We ran r2SCAN on NiAs-type ScTe and found that its bulk modulus is 67 GPa.
When the (110) surface plane of Ir1 Mo1 Ti2 (#225) is calculated with r2SCAN+rVV10, the surface energy is 2.95 J/m2.
When YCu2ScTe4 (P2/m) is calculated with r2SCAN+rVV10, the elongation of the equilibrium shape is 1.06, the flatness of the equilibrium shape is 1.99, the share of the equilibrium shape on its main form of face is 44 %, the mean surface energy of the equilibrium shape is 0.349 J/m², the formation energy of a 5 nm particle is -0.882 eV per atom and the sphericity of the equilibrium shape is 0.78.
When La1 Rh2 Sn4 (#62) is calculated with r2SCAN, the net moment is 0.00 μB/atom.
When As1 La1 Ni1 (#194) is calculated with r2SCAN, the energy of formation is -1.17 eV/atom.
We ran r2SCAN on Be1 Te1 (#216) and found that its electronic permittivity by r2SCAN is 6.89. When Be1 Te1 (F-43m) is measured, the electronic permittivity is 7 (zinc blende, 298 K, infrared reflection).
We ran r2SCAN+rVV10 on Cd2SbBr (I-42d) and found that its net moment is 0.00 μB/atom.
We ran r2SCAN on the (201) surface plane of Sc2 Si2 Tc1 (#127) and found that its surface energy is 1.88 J/m2.